Calculated properties

r²SCAN+rVV10 gives HfNCl/BiOBr bilayer a binding energy E_b of 12.0 meV/Å², an interfacial distance of 3.41 angstrom and an interface dipole of -0.0127 eV.
r²SCAN+rVV10 gives PtO₂/GaS bilayer a binding energy E_b of 15.0 meV/Å², an interfacial distance of 3.02 angstrom and an interface dipole of 0.130 eV.
r²SCAN+rVV10 gives In2Se3-tet on HfSSe a binding energy E_b of 13.0 meV/Å², an interfacial distance of 3.48 angstrom and an interface dipole of -0.0774 eV.
r²SCAN+rVV10 gives ZrSSe/PtSTe bilayer (remark: unreliable, as it has next to no gap) a binding energy E_b of 15.0 meV/Å², an interfacial distance of 3.60 angstrom and an interface dipole of 0.297 eV.